Relaxed structures from a DFT study of these cases:
- Mg on Ga's site with added H near the interface of SiO2 on the polar faces of GaN
- Mg on Ga's site near the interface of SiO2 on the polar faces of GaN

They can include metastable forms and reference structures, such as a clean host or a free molecule. Learned potentials proposed many of the starting structures, and made any amorphous part.

A periodic cell (Ga78H6MgN75O73Si33, net moment 1 μB), relaxed in r2SCAN:
266
Lattice="11.4786 0 0 -0.4415 11.4701 0 0.483 -0.349 25.1699" pbc="T T T"
N 2.296 8.858 0.427
N 8.452 7.212 0.504
N 4.587 11.122 0.596
N 9.373 4.192 0.692
N 6.242 4.891 0.738
N 3.215 5.742 0.709
N 0.109 6.49 0.706
N 5.404 8.02 0.678
N 1.88 0.471 0.839
N 1.001 3.478 0.841
N 10.702 9.572 0.817
N 7.715 10.363 0.836
N 10.307 1.198 0.899
N 7.19 1.935 0.889
N 4.102 2.732 0.958
Ga 10.246 7.745 1.246
Ga 4.066 9.355 1.212
Ga 3.711 0.892 1.342
Ga 8.007 5.442 1.26
Ga 1.872 7.072 1.255
Ga 7.19 8.557 1.32
Ga 1.021 10.099 1.31
Ga 6.751 0.123 1.377
Ga 8.969 2.441 1.43
Ga 2.754 4.005 1.429
Ga 11.114 4.749 1.354
Ga 4.99 6.213 1.366
Ga 0.556 1.713 1.494
Ga 5.872 3.195 1.517
Ga 9.447 10.898 1.486
N 8.051 5.502 3.247
N 1.888 7.053 3.237
N 10.243 7.783 3.236
N 4.083 9.324 3.212
N 6.744 0.128 3.334
N 3.669 0.898 3.323
N 11.137 4.73 3.313
N 4.978 6.263 3.306
N 7.18 8.543 3.272
N 1.012 10.078 3.272
N 0.574 1.685 3.415
N 8.943 2.445 3.382
N 5.859 3.196 3.43
N 2.756 3.983 3.361
N 9.41 10.853 3.409
Ga 3.205 5.778 3.939
Ga 0.111 6.53 3.897
Ga 8.498 7.267 3.929
Ga 5.405 8.056 3.928
Ga 2.34 8.822 3.922
Ga 10.733 9.547 3.941
Ga 1.904 0.383 3.96
Ga 10.279 1.176 4.019
Ga 7.181 1.905 4.004
Ga 4.074 2.686 3.997
Ga 0.99 3.482 3.992
Ga 9.365 4.247 3.958
Ga 6.307 5.003 3.973
Ga 7.626 10.322 3.964
Ga 4.536 11.086 3.952
N 1.887 0.385 5.915
N 7.166 1.918 5.941
N 4.068 2.7 5.948
N 0.987 3.466 5.924
N 9.362 4.248 5.91
N 6.3 5.001 5.916
N 3.213 5.764 5.881
N 0.118 6.525 5.871
N 8.501 7.276 5.887
N 5.417 8.052 5.896
N 2.337 8.831 5.878
N 10.737 9.56 5.895
N 7.628 10.331 5.912
N 4.538 11.099 5.91
N 10.278 1.168 5.965
Ga 8.93 2.455 6.536
Ga 11.138 4.737 6.528
Ga 1.9 7.044 6.499
Ga 10.26 7.794 6.534
Ga 9.402 10.823 6.545
Ga 6.746 0.128 6.567
Ga 3.645 0.896 6.555
Ga 0.586 1.675 6.564
Ga 5.85 3.22 6.556
Ga 2.74 4.001 6.557
Ga 8.042 5.516 6.59
Ga 4.97 6.266 6.583
Ga 7.187 8.554 6.583
Ga 4.098 9.321 6.583
Ga 1.007 10.082 6.571
N 1.929 7.041 8.43
N 6.76 0.131 8.524
N 3.632 0.914 8.506
N 0.599 1.666 8.52
N 8.916 2.452 8.465
N 5.844 3.206 8.502
N 2.695 3.997 8.498
N 11.133 4.712 8.474
N 4.96 6.184 8.503
N 10.275 7.79 8.488
N 7.27 8.575 8.504
N 4.068 9.365 8.516
N 0.998 10.093 8.547
N 9.44 10.822 8.493
N 8.026 5.507 8.554
Ga 10.266 1.172 9.02
Ga 0.165 6.514 9.001
Ga 7.163 1.932 9.136
Ga 4.045 2.73 9.066
Ga 9.364 4.219 9.131
Ga 2.341 8.803 9.136
Ga 4.531 11.121 9.124
Ga 1.903 0.392 9.225
Ga 0.967 3.45 9.191
Ga 6.247 4.975 9.236
Ga 3.224 5.756 9.175
Ga 8.507 7.292 9.195
Mg 5.462 8.011 9.236
Ga 10.739 9.54 9.205
Ga 7.679 10.321 9.164
N 10.226 1.183 10.897
N 0.229 6.519 10.867
N 3.982 2.762 10.951
N 7.123 1.95 11.084
N 9.354 4.205 11.069
N 3.232 5.759 11.108
N 2.373 8.796 11.087
N 7.738 10.359 11.119
N 4.528 11.149 11.111
N 0.894 3.426 11.213
N 8.508 7.269 11.179
N 10.789 9.486 11.248
N 1.923 0.405 11.283
N 6.211 4.951 11.257
N 5.478 8.054 11.368
Ga 4.135 9.331 11.52
Ga 11.103 4.843 11.609
Ga 6.79 0.15 11.701
Ga 3.744 1.044 11.736
Ga 0.426 1.568 11.713
Ga 8.915 2.416 11.672
Ga 5.716 3.119 11.733
Ga 10.344 7.597 11.671
Ga 9.527 10.904 11.685
Ga 2.713 4.001 11.803
Ga 8.01 5.454 11.77
Ga 1.897 7.007 11.781
Ga 7.255 8.615 11.926
Ga 1.096 10.031 11.914
Ga 4.917 6.283 12.001
O 10.638 6.044 13.059
O 10.958 0.331 13.191
O 4.886 2.046 13.209
H 2.708 3.933 13.328
H 1.697 6.914 13.293
O 6.663 -0.17 13.446
O 8.95 2.011 13.439
O 8.189 5.305 13.56
O 7.482 8.959 13.71
O 1.48 9.765 13.66
O 4.798 6.288 13.832
Si 9.609 5.583 14.247
Si 9.83 0.945 14.264
Si 7.098 10.367 14.42
Si 4.968 2.429 14.812
O 8.503 11.154 14.782
O 6.078 3.631 14.872
O 3.189 8.076 14.887
Si 2.4 9.489 14.939
O 10.146 4.259 14.976
O 3.555 10.643 14.959
Si 3.932 6.659 15.14
O 3.521 2.93 15.331
O 9.628 6.836 15.273
O 2.792 5.502 15.366
O 10.596 1.691 15.475
O 5.435 1.201 15.743
O 0.988 3.504 15.698
O 6.112 10.243 15.718
Si 10.899 3.214 15.948
Si 2.497 4.022 15.949
O 7.376 5.846 16.03
Si 4.745 11.081 15.978
Si 6.786 4.317 16.163
O 1.546 9.547 16.299
Si 8.525 6.949 16.437
O 4.784 6.793 16.556
O 7.913 3.3 16.71
O 8.191 8.526 16.659
O 10.509 9.873 16.854
O 5.628 4.444 17.297
O 10.357 3.356 17.485
O 2.643 4.081 17.536
Si 0.503 9.587 17.505
Si 9.029 9.653 17.488
O 4.235 10.805 17.488
O 8.119 10.978 17.683
Si 5.275 5.932 17.863
O 9.123 6.47 17.863
Si 8.825 3.206 18.056
O 0.525 8.164 18.302
O 0.924 10.79 18.526
O 6.609 6.43 18.689
O 8.577 1.822 18.834
Si 2.754 4.858 18.929
O 4.072 5.809 18.928
Si 4.88 -0.175 19.018
Si 8.014 0.318 18.995
O 9.379 9.193 19.01
O 6.423 0.276 19.144
O 8.362 4.366 19.1
Si 8.144 5.975 19.062
O 1.463 5.798 19.193
O 3.994 1.163 19.274
Si 0.998 7.296 19.59
O 2.901 3.66 19.983
O 4.029 10.05 20.002
Si 1.2 -0.142 20.054
O 2.278 8.042 20.236
O 1.648 1.398 20.279
Si 3.127 2.097 20.289
O 8.15 11.076 20.34
Si 9.437 10.104 20.358
O 8.608 6.631 20.455
O 10.698 11.105 20.471
O 11.242 7.13 20.65
Si 2.875 9.375 20.936
O 1.681 10.46 21.053
Si 9.781 7.366 21.296
O 9.496 8.953 21.478
O 3.963 2.185 21.666
O 5.351 0.032 22.326
O 3.249 8.933 22.462
Si 4.836 1.469 22.8
O 9.668 6.753 22.82
O 5.734 8.956 23.395
O 4.917 4.465 23.499
O 11.062 4.586 23.531
O 1.123 7.647 23.495
O 6.05 2.233 23.568
O 9.774 2.227 23.609
O 8.362 4.414 23.622
O 2.324 5.041 23.551
O 6.975 6.561 23.645
O 1.119 1.191 23.72
O 7.787 -0.247 23.794
O 4.276 6.907 23.79
O 8.321 8.636 23.82
Si 2.288 8.702 23.769
Ga 5.6 10.694 23.773
O 9.912 10.653 23.817
O 3.7 1.029 23.944
Ga 0.758 5.898 23.915
Si 8.529 7.051 23.932
O 1.637 10.2 23.864
Si 9.789 3.767 24.036
Ga 6.602 4.003 23.958
Ga 10.854 0.894 24.094
Si 3.774 5.38 24.081
Si 5.735 7.557 24.077
Si 2.309 0.279 24.248
Si 8.445 10.17 24.234
H 7.643 1.555 25.032
H 1.493 3.075 24.987
H 11.131 9.344 24.97
H 4.665 2.409 25.113

A periodic cell (Ga78H6MgN75O73Si33, charge -1), relaxed in r2SCAN:
266
Lattice="11.4786 0 0 -0.4415 11.4701 0 0.483 -0.349 25.1699" pbc="T T T"
N 2.299 8.856 0.427
N 8.456 7.212 0.504
N 4.59 11.12 0.598
N 9.377 4.19 0.689
N 6.246 4.888 0.736
N 3.219 5.739 0.708
N 0.113 6.487 0.708
N 5.408 8.019 0.679
N 1.884 0.469 0.839
N 1.005 3.475 0.841
N 10.706 9.572 0.817
N 7.718 10.362 0.833
N 10.311 1.196 0.899
N 7.194 1.932 0.887
N 4.106 2.729 0.957
Ga 4.069 9.353 1.223
Ga 8.011 5.44 1.267
Ga 1.876 7.068 1.264
Ga 10.251 7.744 1.256
Ga 7.193 8.556 1.329
Ga 1.025 10.097 1.319
Ga 6.755 0.121 1.387
Ga 3.714 0.89 1.353
Ga 8.972 2.439 1.437
Ga 2.759 4.002 1.435
Ga 11.118 4.746 1.362
Ga 4.994 6.21 1.372
Ga 0.56 1.711 1.501
Ga 5.876 3.192 1.522
Ga 9.451 10.896 1.493
N 8.055 5.499 3.246
N 1.892 7.051 3.237
N 10.247 7.781 3.236
N 4.087 9.321 3.213
N 6.747 0.126 3.336
N 3.672 0.896 3.325
N 11.141 4.728 3.313
N 4.982 6.261 3.305
N 7.184 8.541 3.273
N 1.016 10.076 3.274
N 0.578 1.682 3.416
N 8.946 2.442 3.382
N 5.863 3.194 3.429
N 2.76 3.981 3.361
N 9.413 10.851 3.409
Ga 3.21 5.776 3.948
Ga 0.115 6.528 3.907
Ga 8.502 7.265 3.938
Ga 5.409 8.053 3.939
Ga 2.343 8.819 3.932
Ga 1.907 0.381 3.97
Ga 10.282 1.174 4.028
Ga 7.185 1.904 4.013
Ga 4.079 2.685 4.006
Ga 0.995 3.48 4
Ga 9.369 4.245 3.967
Ga 6.311 5.001 3.982
Ga 10.736 9.545 3.95
Ga 7.629 10.32 3.975
Ga 4.539 11.083 3.963
N 1.89 0.382 5.917
N 7.171 1.914 5.943
N 4.073 2.697 5.949
N 0.992 3.462 5.926
N 9.367 4.244 5.912
N 6.306 4.997 5.916
N 3.219 5.762 5.881
N 0.123 6.522 5.872
N 8.505 7.273 5.888
N 5.421 8.049 5.897
N 2.341 8.828 5.88
N 10.74 9.558 5.896
N 7.631 10.328 5.915
N 4.541 11.096 5.913
N 10.281 1.164 5.967
Ga 8.933 2.452 6.544
Ga 11.143 4.733 6.535
Ga 1.907 7.039 6.508
Ga 10.264 7.789 6.542
Ga 6.75 0.124 6.575
Ga 3.65 0.894 6.562
Ga 0.589 1.672 6.57
Ga 5.856 3.217 6.564
Ga 2.746 3.999 6.563
Ga 8.047 5.512 6.596
Ga 4.978 6.261 6.592
Ga 7.191 8.548 6.592
Ga 4.104 9.315 6.594
Ga 1.011 10.078 6.578
Ga 9.405 10.819 6.553
N 1.93 7.042 8.432
N 6.76 0.129 8.527
N 3.633 0.917 8.509
N 0.598 1.667 8.523
N 8.918 2.45 8.469
N 5.848 3.203 8.506
N 2.7 4 8.499
N 11.136 4.712 8.476
N 4.964 6.185 8.506
N 10.278 7.787 8.491
N 7.269 8.571 8.509
N 4.068 9.364 8.521
N 0.995 10.094 8.548
N 9.436 10.823 8.497
N 8.031 5.504 8.556
Ga 10.264 1.172 9.022
Ga 0.169 6.518 9.002
Ga 7.161 1.93 9.136
Ga 4.045 2.734 9.065
Ga 9.365 4.221 9.132
Ga 2.339 8.806 9.133
Ga 4.527 11.119 9.119
Ga 1.902 0.392 9.218
Ga 0.97 3.455 9.185
Ga 6.247 4.979 9.23
Ga 3.227 5.765 9.175
Ga 8.506 7.293 9.192
Mg 5.458 8.014 9.228
Ga 10.737 9.541 9.2
Ga 7.673 10.318 9.164
N 10.228 1.181 10.902
N 0.222 6.517 10.87
N 3.983 2.761 10.953
N 7.124 1.947 11.088
N 9.353 4.202 11.072
N 3.227 5.763 11.11
N 2.369 8.799 11.086
N 7.736 10.358 11.123
N 4.528 11.147 11.112
N 0.898 3.427 11.21
N 8.507 7.267 11.186
N 10.788 9.487 11.247
N 1.922 0.403 11.283
N 6.213 4.952 11.261
N 5.478 8.053 11.37
Ga 4.134 9.325 11.504
Ga 11.103 4.838 11.603
Ga 6.791 0.146 11.697
Ga 3.744 1.041 11.721
Ga 0.433 1.572 11.696
Ga 8.916 2.413 11.671
Ga 5.72 3.12 11.722
Ga 10.344 7.597 11.656
Ga 9.528 10.899 11.681
Ga 2.717 4.003 11.797
Ga 8.012 5.449 11.768
Ga 1.897 7.002 11.78
Ga 7.256 8.612 11.921
Ga 1.097 10.026 11.907
Ga 4.916 6.277 11.989
O 10.648 6.019 13.069
O 10.948 0.315 13.199
O 4.886 2.049 13.212
H 2.702 3.934 13.324
H 1.683 6.941 13.292
O 8.955 2.016 13.445
O 6.664 -0.155 13.451
O 8.187 5.301 13.565
O 7.48 8.964 13.712
O 1.473 9.769 13.663
O 4.79 6.287 13.831
Si 9.609 5.575 14.245
Si 9.828 0.94 14.262
Si 7.094 10.372 14.415
Si 4.966 2.428 14.808
O 8.494 11.16 14.801
O 6.075 3.63 14.882
O 3.19 8.081 14.905
Si 2.395 9.49 14.936
O 10.13 4.259 15.006
O 3.547 10.647 14.965
Si 3.929 6.659 15.137
O 3.521 2.93 15.339
O 9.625 6.833 15.272
O 2.787 5.505 15.378
O 10.595 1.684 15.479
O 0.982 3.503 15.707
O 6.108 10.242 15.717
O 5.429 1.204 15.751
Si 2.494 4.022 15.948
Si 10.894 3.207 15.953
O 7.372 5.843 16.041
Si 4.744 11.082 15.974
Si 6.785 4.313 16.168
O 1.543 9.55 16.301
Si 8.525 6.946 16.434
O 4.783 6.787 16.558
O 7.911 3.296 16.72
O 8.188 8.523 16.665
O 10.504 9.875 16.859
O 5.631 4.439 17.308
O 10.358 3.34 17.498
O 2.641 4.076 17.538
Si 0.5 9.588 17.503
Si 9.022 9.653 17.488
O 4.237 10.802 17.488
O 8.111 10.977 17.691
Si 5.275 5.93 17.863
O 9.122 6.469 17.864
Si 8.824 3.202 18.063
O 0.521 8.166 18.305
O 0.922 10.791 18.527
O 6.606 6.429 18.696
O 8.569 1.82 18.847
Si 2.753 4.855 18.928
O 4.071 5.805 18.932
Si 4.874 -0.178 19.016
Si 8.008 0.315 19.002
O 9.373 9.193 19.011
O 8.365 4.366 19.106
Si 8.143 5.974 19.062
O 6.417 0.273 19.154
O 1.462 5.797 19.192
O 3.988 1.162 19.267
Si 0.996 7.295 19.589
O 2.896 3.658 19.985
O 4.02 10.051 20.003
Si 1.197 -0.144 20.056
O 2.277 8.039 20.235
O 1.648 1.394 20.284
Si 3.127 2.095 20.288
O 8.146 11.072 20.346
Si 9.434 10.102 20.358
O 8.607 6.632 20.455
O 10.692 11.108 20.467
O 11.242 7.126 20.649
Si 2.871 9.371 20.939
O 1.672 10.452 21.053
Si 9.781 7.364 21.299
O 9.502 8.952 21.477
O 3.972 2.179 21.659
O 5.352 0.024 22.331
O 3.249 8.927 22.462
Si 4.84 1.465 22.8
O 9.667 6.752 22.82
O 5.736 8.954 23.395
O 4.921 4.463 23.497
O 11.063 4.59 23.526
O 2.33 5.042 23.547
O 1.127 7.645 23.494
O 6.056 2.231 23.559
O 9.787 2.228 23.6
O 8.364 4.405 23.614
O 6.979 6.562 23.646
O 1.123 1.185 23.715
O 7.789 -0.25 23.788
O 4.282 6.904 23.788
O 8.326 8.638 23.815
Si 2.292 8.7 23.776
Ga 5.602 10.691 23.784
O 9.913 10.654 23.811
O 3.7 1.032 23.939
Ga 0.764 5.896 23.924
Si 8.533 7.053 23.938
O 1.645 10.2 23.86
Si 9.793 3.766 24.036
Ga 6.606 4 23.964
Ga 10.859 0.894 24.101
Si 3.779 5.378 24.084
Si 5.739 7.556 24.082
Si 8.448 10.171 24.236
Si 2.312 0.278 24.251
H 7.649 1.55 25.032
H 1.497 3.072 24.988
H 11.135 9.343 24.97
H 4.665 2.404 25.112

A periodic cell (Ga78H6MgN75O73Si33, charge -1), relaxed in HSE06:
266
Lattice="11.4786 0 0 -0.4415 11.4701 0 0.483 -0.349 25.1699" pbc="T T T"
N 2.304 8.861 0.438
N 8.459 7.219 0.507
N 4.593 11.126 0.61
N 9.381 4.196 0.696
N 6.248 4.892 0.741
N 3.224 5.743 0.714
N 0.118 6.492 0.717
N 5.411 8.024 0.69
N 1.889 0.472 0.848
N 1.008 3.48 0.849
N 10.71 9.577 0.823
N 7.719 10.365 0.846
N 10.312 1.202 0.906
N 7.197 1.937 0.897
N 4.109 2.731 0.964
Ga 4.073 9.359 1.23
Ga 8.013 5.446 1.267
Ga 1.881 7.073 1.27
Ga 10.255 7.749 1.26
Ga 7.197 8.559 1.334
Ga 1.028 10.1 1.323
Ga 6.757 0.127 1.394
Ga 3.717 0.894 1.364
Ga 8.975 2.446 1.441
Ga 2.763 4.005 1.438
Ga 11.122 4.751 1.368
Ga 4.997 6.214 1.376
Ga 0.563 1.715 1.504
Ga 5.877 3.197 1.526
Ga 9.454 10.901 1.496
N 8.057 5.505 3.246
N 1.895 7.056 3.241
N 10.249 7.785 3.238
N 4.089 9.326 3.217
N 6.748 0.131 3.341
N 3.674 0.9 3.331
N 11.143 4.733 3.317
N 4.984 6.266 3.307
N 7.186 8.545 3.276
N 1.018 10.08 3.276
N 0.58 1.687 3.417
N 8.948 2.448 3.385
N 5.865 3.2 3.432
N 2.763 3.986 3.363
N 9.415 10.856 3.411
Ga 3.213 5.78 3.948
Ga 0.118 6.533 3.907
Ga 8.504 7.269 3.938
Ga 5.411 8.057 3.939
Ga 2.345 8.824 3.933
Ga 10.738 9.55 3.95
Ga 1.908 0.385 3.97
Ga 10.284 1.179 4.027
Ga 7.186 1.909 4.013
Ga 4.081 2.69 4.006
Ga 0.997 3.484 3.999
Ga 9.37 4.251 3.966
Ga 6.313 5.006 3.981
Ga 7.632 10.324 3.974
Ga 4.541 11.088 3.965
N 1.891 0.387 5.915
N 7.172 1.92 5.941
N 4.074 2.702 5.948
N 0.993 3.467 5.923
N 9.368 4.249 5.909
N 6.307 5.002 5.913
N 3.219 5.767 5.879
N 0.124 6.527 5.87
N 8.507 7.277 5.885
N 5.422 8.054 5.896
N 2.342 8.832 5.879
N 10.741 9.562 5.894
N 7.632 10.332 5.912
N 4.542 11.1 5.913
N 10.282 1.169 5.965
Ga 8.935 2.457 6.538
Ga 11.144 4.738 6.53
Ga 1.907 7.044 6.505
Ga 10.265 7.793 6.539
Ga 9.406 10.823 6.548
Ga 6.751 0.129 6.569
Ga 3.65 0.899 6.557
Ga 0.59 1.677 6.565
Ga 5.857 3.223 6.559
Ga 2.747 4.004 6.558
Ga 8.047 5.517 6.592
Ga 4.978 6.265 6.587
Ga 7.192 8.552 6.586
Ga 4.105 9.319 6.591
Ga 1.012 10.082 6.572
N 1.927 7.046 8.428
N 6.761 0.135 8.519
N 3.632 0.922 8.502
N 0.598 1.671 8.517
N 8.918 2.456 8.462
N 5.848 3.209 8.5
N 2.699 4.005 8.493
N 11.135 4.717 8.469
N 8.03 5.509 8.55
N 4.963 6.188 8.499
N 10.277 7.793 8.486
N 7.271 8.577 8.501
N 4.067 9.369 8.518
N 0.995 10.099 8.54
N 9.436 10.827 8.49
Ga 10.264 1.176 9.01
Ga 0.166 6.522 8.996
Ga 7.161 1.936 9.125
Ga 4.045 2.739 9.054
Ga 9.364 4.226 9.123
Ga 2.336 8.811 9.123
Ga 4.529 11.126 9.107
Ga 1.902 0.395 9.208
Ga 0.969 3.461 9.176
Ga 6.247 4.985 9.224
Ga 3.227 5.769 9.166
Ga 8.505 7.298 9.184
Mg 5.46 8.016 9.215
Ga 10.738 9.547 9.191
Ga 7.673 10.323 9.153
N 10.228 1.186 10.888
N 3.983 2.765 10.941
N 0.216 6.52 10.864
N 7.122 1.953 11.075
N 9.351 4.208 11.06
N 3.226 5.768 11.101
N 2.367 8.806 11.075
N 7.736 10.367 11.11
N 4.526 11.152 11.097
N 0.892 3.431 11.197
N 8.506 7.273 11.177
N 10.787 9.492 11.236
N 1.922 0.407 11.271
N 6.212 4.957 11.253
N 5.476 8.058 11.357
Ga 4.134 9.329 11.472
Ga 11.098 4.843 11.594
Ga 10.341 7.604 11.639
Ga 6.789 0.151 11.681
Ga 3.742 1.045 11.7
Ga 0.433 1.577 11.674
Ga 8.916 2.418 11.652
Ga 5.718 3.125 11.708
Ga 9.528 10.905 11.664
Ga 2.712 4.007 11.779
Ga 8.013 5.454 11.759
Ga 1.895 7.008 11.763
Ga 7.253 8.621 11.905
Ga 1.096 10.03 11.9
Ga 4.913 6.284 11.978
O 10.641 6.021 13.061
O 10.943 0.322 13.177
O 4.878 2.066 13.201
H 2.693 3.927 13.311
H 1.674 6.95 13.28
O 6.658 -0.144 13.432
O 8.965 2.024 13.424
O 8.191 5.302 13.555
O 7.468 8.983 13.692
O 1.482 9.767 13.654
O 4.771 6.304 13.82
Si 9.828 0.947 14.241
Si 9.608 5.574 14.238
Si 7.088 10.389 14.396
Si 4.95 2.428 14.799
O 8.488 11.172 14.775
O 6.062 3.623 14.894
O 3.165 8.067 14.924
Si 2.383 9.48 14.938
O 10.132 4.263 15.002
O 3.54 10.626 14.978
Si 3.915 6.651 15.133
O 3.507 2.927 15.33
O 9.612 6.824 15.273
O 2.778 5.494 15.361
O 10.594 1.686 15.458
O 5.402 1.198 15.736
O 0.974 3.498 15.71
O 6.109 10.257 15.7
Si 10.887 3.203 15.946
Si 2.483 4.019 15.94
O 7.363 5.828 16.043
Si 4.739 11.078 15.97
Si 6.775 4.301 16.176
O 1.518 9.546 16.293
Si 8.515 6.928 16.437
O 4.771 6.763 16.554
O 7.901 3.288 16.725
O 8.18 8.502 16.678
O 10.49 9.852 16.863
O 5.628 4.428 17.319
O 10.347 3.324 17.489
O 2.633 4.087 17.528
Si 0.486 9.573 17.501
Si 9.013 9.634 17.495
O 4.255 10.799 17.49
O 8.106 10.958 17.698
Si 5.269 5.917 17.863
O 9.111 6.446 17.863
Si 8.819 3.189 18.061
O 0.524 8.153 18.304
O 0.903 10.779 18.521
O 6.6 6.412 18.698
O 8.564 1.807 18.84
Si 2.749 4.846 18.925
O 4.066 5.795 18.932
Si 4.882 -0.193 19.021
Si 8.009 0.303 19.005
O 9.373 9.186 19.016
O 8.362 4.349 19.108
Si 8.135 5.956 19.061
O 6.423 0.254 19.171
O 1.461 5.785 19.203
O 3.997 1.143 19.276
Si 0.992 7.283 19.591
Si 1.196 -0.157 20.048
O 2.897 3.639 19.967
O 4.022 10.034 20.002
O 2.271 8.026 20.235
O 1.653 1.378 20.274
Si 3.13 2.081 20.282
O 8.156 11.071 20.348
O 8.604 6.618 20.449
Si 9.436 10.095 20.359
O 10.698 11.093 20.474
O 11.234 7.121 20.646
Si 2.869 9.357 20.935
O 1.675 10.439 21.037
Si 9.772 7.356 21.293
O 9.493 8.942 21.472
O 3.966 2.175 21.657
O 5.353 0.038 22.353
O 3.244 8.918 22.457
Si 4.833 1.476 22.806
O 9.65 6.758 22.817
O 5.73 8.963 23.415
O 4.934 4.498 23.493
O 11.06 4.61 23.539
O 1.137 7.649 23.516
O 9.803 2.244 23.608
O 6.039 2.253 23.564
O 8.367 4.412 23.63
O 2.34 5.05 23.558
O 1.124 1.178 23.734
O 6.978 6.574 23.657
O 7.789 -0.244 23.812
O 4.279 6.922 23.809
O 8.322 8.646 23.826
Si 2.305 8.7 23.785
Ga 5.604 10.701 23.798
O 9.907 10.661 23.832
O 3.696 1.048 23.947
Ga 0.776 5.9 23.935
Si 8.529 7.063 23.943
O 1.672 10.204 23.868
Si 9.798 3.778 24.046
Ga 6.607 4.012 23.968
Ga 10.858 0.899 24.108
Si 3.786 5.392 24.092
Si 5.74 7.565 24.096
Si 2.32 0.281 24.264
Si 8.445 10.175 24.253
H 7.651 1.552 25.044
H 1.5 3.075 24.999
H 11.138 9.349 24.979
H 4.669 2.396 25.12
